1. monoclinic RbKCuP (space group P2$_{1}$/m), (10-1)-oriented surface: HSE06, with the vacuum from r²SCAN+rVV10 ionisation energy by HSE06 at the most stable face 1.57 eV, electron affinity by HSE06 -0.28 eV
2. monoclinic Y(TeO$_{3}$)F (space group P2$_{1}$/m), (100)-oriented surface: HSE06, with the vacuum from r²SCAN+rVV10 ionisation energy by HSE06 7.49 eV, electron affinity by HSE06 3.06 eV